Calculated properties

formula; system; functional; remark; harmonic normal-mode frequency [cm-1]
alpha-cristobalite SiO2 (101) surface carrying 4.9 × 10¹⁴ single silanols/cm²; "band of the bend of NH bonded to Hf and N (the lower in wavenumber of 2 such; one mode per cell) at the reacting site after the step O-HfCl3* + Me2NNH2 → O-HfCl2(NHNMe2)* + HCl (earlier: HfCl4 binds at O-H and loses Cl as HCl), 1.6 nm² surface cell"; PBEsol; "such values missed their lab check in r2SCAN+rVV10; the product may have lower forms; less sure, as it couples to atoms that were held"; 346